Simulation summary

Task: estimate the PBEsol+D3(BJ) result for BeZnSe2 in P-4m2, #115 (remark: doubtful: it includes the strain energy of another functional's geometry).
Answer: E_mix (ref. ZnSe and BeSe, both F-43m) 9.611 meV/atom